First-principles data

Within HSE03, PdSi2 (C2/m) is found to have a theoretical band gap of 0.00 eV.
Within DFT-r2SCAN, Ba2OsCoO6 (Fm-3m) (remark: not the ground state; doubtful: the cell isn't fully relaxed) is found to have a theoretical band gap of 0.00 eV.